First-principles data

When Au3Pd4Nb2 (#12) is calculated with r2SCAN meta-GGA, the reflectivity for light of wavelength 450 nm is 54 %, the reflectivity for light of wavelength 550 nm is 53 %, the reflectivity for light of wavelength 633 nm is 54 % and the reflectivity for light of wavelength 650 nm is 54 %.
When Y6CP2Se3 (#12) is calculated with r2SCAN meta-GGA, the unscreened plasma frequency is 3.72 eV, the square root of the mean-square Fermi velocity is 6.31 ×10⁵ m/s, the figure of merit ρ0λ is 23.3 ×10⁻¹⁶ Ω m², the lowest free-carrier plasma energy is 3.20 eV, the plasma frequency along the direction where it is highest is 4.11 eV and the resistivity × MFP along the best axis is 19.5 ×10⁻¹⁶ Ω m².
When SnAcCsSe3 (#11) is calculated with r²SCAN+rVV10, the Bader partial charge averaged over Cs sites is 0.80 e, the Bader partial charge averaged over Ac sites is 1.99 e, the Bader partial charge averaged over Sn sites is 0.73 e and the Bader partial charge averaged over Se sites is -1.17 e.
When ZrCoGa5 (P4/mmm) is calculated with r2SCAN meta-GGA, the ε1 at 633 nm is 3.0 and the absorptive part ε2 of the complex permittivity for 633 nm light is 19.
When UCdTl2Br8 (#10) is calculated with r²SCAN+U, the volume magnetization μ0M is 0.052 T.
We ran r2SCAN meta-GGA on Na2HPO4·H2O (#2) and found that its ⟨V_Bader⟩(Na) is 8.5 Å3, its ⟨V_Bader⟩(H) is 1.6 Å3, its ⟨V_Bader⟩(P) is 2.9 Å3 and its ⟨V_Bader⟩(O) is 17.0 Å3.
We ran r2SCAN meta-GGA on Ti3Cu2Zn (P2/m) and found that its N_3d(EF) of Ti in states/(eV·Ti atom) is 0.83, its N_3d(EF) of Cu in states/(eV·Cu atom) is 0.11 and its N_3d(EF) of Zn in states/(eV·Zn atom) is 0.016.
When SnIn5Sc6 (#71) is calculated with r2SCAN meta-GGA, the N_3d(EF) of Sc in states/(eV·Sc atom) is 0.82, the N_5s(EF) of In in states/(eV·In atom) is 0.029, the N_5p(EF) of In in states/(eV·In atom) is 0.20, the N_5s(EF) of Sn in states/(eV·Sn atom) is 0.028 and the N_5p(EF) of Sn in states/(eV·Sn atom) is 0.18.
We ran r2SCAN meta-GGA on Sn2RuLa4 (#12) and found that its Bader partial charge averaged over La sites is 1.20 e, its Bader partial charge averaged over Ru sites is -1.82 e and its Bader partial charge averaged over Sn sites is -1.49 e.
We ran r2SCAN meta-GGA on Pt6La2GeB (#107) and found that its unscreened plasma frequency is 3.70 eV, its square root of the mean-square Fermi velocity is 4.72 ×10⁵ m/s, its figure of merit ρ0λ is 19.0 ×10⁻¹⁶ Ω m², its lowest free-carrier plasma energy is 3.13 eV, its plasma frequency along the direction where it is highest is 4.64 eV and its resistivity × MFP along the best axis is 12.8 ×10⁻¹⁶ Ω m².
We ran r2SCAN meta-GGA on FeMnSb (#62) and found that its net spin moment is 1.34 μ_B/atom.
When Ba2IrSi (P-3m1) is calculated with r2SCAN meta-GGA, the principal EFG component Vzz at the Ba site is 16.1 ×10²¹ V/m², the EFG asymmetry parameter η at the Ba site is 0.00, the unsigned quadrupole coupling constant (QCC) of Ba is 91.7 MHz, the highest ν_NQR(Ba) is 45.8 MHz, the principal EFG component Vzz at the Si site is -7.15 ×10²¹ V/m² and the EFG asymmetry parameter η at the Si site is 0.00.
We ran r²SCAN+rVV10 on Tl2CdSnTe4 (I-42m) and found that its normalized first moment of the occupied Sn 5s projected density of states about the VBM is -8.03 eV, its tin 5p occupation number per atom is 2.3, its tellurium 5s occupation number per atom is 1.8, its normalized first moment of the occupied Te 5s projected density of states about the VBM is -10.84 eV, its tellurium 5p occupation number per atom is 4.5 and its normalized first moment of the occupied Te 5p projected density of states about the VBM is -2.16 eV.
We ran r2SCAN meta-GGA on GaRu5Mg2P2 (#127) and found that its electronic DOS at the Fermi energy is 0.55 per eV per atom.
We ran r2SCAN meta-GGA on FeCo3 (Pm-3m) and found that its electronic DOS at the Fermi energy is 0.54 per eV per atom.
When SnTlKSe2 (#12) is calculated with r²SCAN+rVV10, the electron effective mass for density of states calculations is 1.1 mₑ, the effective DOS Nc (T = 300 K) is 2.9e+19 per cm³, the splitting between the lowest and second-lowest conduction bands is 0.67 eV, the hole mass is 1.4 mₑ, the density of states effective mass of holes is 2.3 mₑ and the valence-band effective DOS at 300 K is 8.7e+19 per cm³.